Simulation summary

We ran PET-OMat-S (machine-learned potential) on Mn₄Ru₂Al₃Ga₃ (I4/mmm, #139) (remark: doubtful: the cell and its end members may not have kept one structure) and found that its energy of mixing ΔE_mix (reference states: Mn₂RuAl₃ and Mn₂RuGa₃, both in space group P4/mmm) is 6.365 meV per atom.